Computed values

Compound & Case & Method & Remark & Result \\
\hline
pyrrole adsorbed on bare C54-TiSi2(001) & coverage 0.64 per nm², intact & r2SCAN+rVV10 & the thin slab distorts; the surface is metastable, as it has a lower form & minimum N-Ti distance between adsorbate N and surface Ti 2.24 Å; minimum C-Si distance between adsorbate C and surface Si 1.96 Å; largest-magnitude change in C-C bond length on adsorption (signed) 0.153 Å; largest Δr(C–N) upon adsorption 0.143 Å; largest Δr(C–H) upon adsorption 0.026 Å \\
BuNH2 adsorbed on TiN(111), with a full layer of O in the places of the next N & intact molecule, surface coverage 1.08 nm^-2 & rev-vdW-DF2 & an idealized termination; a bond of the surface opens & minimum N-Ti distance between adsorbate N and surface Ti 2.15 Å \\
adsorbed NF$_3$ on bare Ti(0001) & intact molecule, surface coverage 0.84 nm^-2 & rev-vdW-DF2 & the program warned about an electronic state; at best metastable, as a reacted form is lower in r2SCAN+rVV10 & minimum N-Ti distance between adsorbate N and surface Ti 2.25 Å \\